{"compound": "Ag2 Se3 Te1(1 3 -2) surface", "space_group": "Cc", "system": "Ag2 Se3 Te1 termination above Ag2 Se3 Te1", "method": "r²SCAN+rVV10", "average surface energy [J/m^2]": 0.47, "mean tensile surface stress τ (in-plane average) [N/m]": 0.9}
{"compound": "iridium fluoride (IrF4)", "space_group": "Fdd2", "system": "(1 1 0) face, a half-occupied layer of F termination above a half-occupied layer of F and F", "method": "r2SCAN", "γ_surf [J/m^2]": 0.61}
{"compound": "BaPt2Ga2 intermetallic", "space_group": "P21/c", "system": "(1 1 0) face, Ba termination above BaGa", "method": "r2SCAN", "work function Φ [eV]": 2.64}
{"compound": "Ag2 Ba1 Cu1 O8 V2(0 0 1) surface", "space_group": "P-1", "system": "a half-occupied layer of Cu termination above O, O, Ag, O, V, O and Ba, from the bulk band edges", "method": "r2SCAN", "CBM depth below vacuum [eV]": 4.74}